1. InB4NAs4 (space group R3m): vdW-DF (remark: doubtful: it includes the strain energy of another functional's geometry) E_form 0.0 eV atom⁻¹
2. ZrPbO4 (space group I41md): r2SCAN+rVV10 (remark: doubtful: it includes the strain energy of another functional's geometry) E_form -2.4 eV atom⁻¹
3. Mg2Zn2SSe3 (space group P3m1): PET-OMat-S+D3(BJ) (machine-learned potential) E_form -1.0 eV atom⁻¹
4. Ba3Mg3SbAs2H3 (space group R3): r2SCAN+SOC E_form -1.0 eV atom⁻¹
5. MgIn2Cl4 (space group C2/m): r2SCAN+rVV10 E_form -1.5 eV atom⁻¹
6. Ti2WCu (space group Fm-3m): HSE06 E_form 0.1 eV atom⁻¹
7. LaAuS2 (space group Pnnm): PBEsol E_form -1.4 eV atom⁻¹
8. Ba2ScSbO6 (space group Fm-3m): HSE06 E_form -2.8 eV atom⁻¹